{"compound": "amorphous InGaZnO4", "system": "O atom (bonded to 2 In, 1 Ga and 1 Zn; 3.99 Å from the defect) at an O vacancy (charge 0; the missing O was bonded to 1 In, 1 Ga and 2 Zn; nearest metals Ga at 1.5 Å, Zn at 1.7 Å, In at 2.3 Å, Zn at 2.6 Å and Zn at 3.3 Å)", "method": "DFT-r2SCAN", "remark": "not checked against measurements; a learned potential made the glass; with the core hole its sign may differ", "initial-state O 1s binding energy relative to the average for oxygen in the defect-free film [eV]": 0.26, "initial-state contribution to the O 1s binding energy shift, referenced to the same atom with no defect present [eV]": 0.01}